the Bethe-Salpeter equation (on r²SCAN's bands) run on LaAuO2 (P63/mmc), gap: HSE06 finished: lowest singlet exciton binding energy from the Bethe–Salpeter equation = 0.401 eV, splitting between the lowest singlet and the first non-dark singlet = 73 meV
the Bethe-Salpeter equation (on r²SCAN's bands) run on GaAuI4 (I-4), gap: HSE06 finished: lowest singlet exciton binding energy from the Bethe–Salpeter equation = 0.251 eV, splitting between the lowest singlet and the first non-dark singlet = 0.000 meV